1. N-terminated rock-salt TaN(111) / MnP-type NiSi(010) junction, listed from the bottom up, matched at 10:3 surface cells, strained by up to 1.7%, each crystal's close-packed rows turned from the last one's by 7°: DFT-r2SCAN (remark: this method missed its lab check; an idealized interface; a layer is distorted or partly rebuilt; counted to the lower form of the bare face) work of adhesion of NiSi on TaN 1.60 J/m²
2. the hcp Ru(0001) / 7 atomic planes of N-terminated rock-salt TaN(111) / hcp Ru(0001) junction, listed from the bottom up, matched at 4:3:4 surface cells, strained by up to 0.3%, each crystal's close-packed rows turned from the last one's by 30° then 30°: DFT-PBEsol (remark: the same calculation in r2SCAN missed its lab check; an idealized interface; a layer is distorted or partly rebuilt; this functional has a lower form; counted to the lower form of the bare face) W$_{adh}$ between the lower Ru slab and TaN 1.17 J/m², W$_{ad}$ between the TaN and the upper Ru 1.17 J/m²
3. CsCl-type IrAl(110) / 4 atomic planes of bcc Ta(110) / CsCl-type IrAl(110) junction, listed from the bottom up, matched at 4:6:4 surface cells, strained by up to 3.1%, each crystal's close-packed rows turned from the last one's by 16° then 16°: DFT-r2SCAN (remark: this method missed its lab check; an idealized interface) work of adhesion (between the lower IrAl and the Ta) 4.36 J/m²